Computed values

Calculations on the gas-phase dissociative electron attachment e⁻ + NiPr → CH3CHN + CH3⁻ (parent molecule: isopropylnitrene) with CCSD(T)//ωB97X-D3(BJ) (remark: not checked against measurements) yield a 0 K thermochemical threshold energy of 0.77 eV.
With CCSD(T)//ωB97X-D3(BJ), we obtain for the gas-phase dissociative electron attachment e⁻ + CFCl2Br → CFCl2⁻ + Br (remark: not checked against measurements) a 0 K thermochemical threshold energy of 0.43 eV.
Calculations on the gas-phase ion-pair formation e⁻ + GeClBr → GeBr⁺ + Cl⁻ + e⁻ with B2GP-PLYP-D3(BJ)//ωB97X-D3(BJ) (remark: not checked against measurements) yield a 0 K thermochemical threshold energy of 7.74 eV.
Calculations on the gas-phase dissociative electron attachment e⁻ + Ir(MeCp)(C2H4) → Ir(C2H4)⁻ + MeCp with r2SCAN-D4//ωB97X-D3(BJ) (remark: not checked against measurements; a ground state's spin is unsure) yield a 0 K thermochemical threshold energy of 3.09 eV.
With B2GP-PLYP-D3(BJ)//ωB97X-D3(BJ), we obtain for the gas-phase dissociative ionization e⁻ + Mo(O)Me → MoMe + O⁺ + 2 e⁻ (remark: not checked against measurements) a 0 K thermochemical threshold energy of 19.88 eV.
Calculations on the gas-phase dissociative ionization e⁻ + IrO2F → IrOF⁺ + O + 2 e⁻ with CCSD(T)//ωB97X-D3(BJ) (remark: not checked against measurements; some of this molecule's thresholds have a large triples correction) yield a 0 K thermochemical threshold energy of 14.97 eV.
With ωB97M-V//ωB97X-D3(BJ), we obtain for the gas-phase ion-pair formation e⁻ + GeH2Br2 → GeHBr2⁺ + H⁻ + e⁻ (remark: not checked against measurements) a 0 K thermochemical threshold energy of 10.48 eV.
Calculations on the gas-phase dissociative electron attachment e⁻ + LaH(vinyl)2 → LaH(vinyl) + C2H3⁻ with PBE0-D3(BJ)//ωB97X-D3(BJ) (remark: not checked against measurements) yield a 0 K thermochemical threshold energy of 2.72 eV.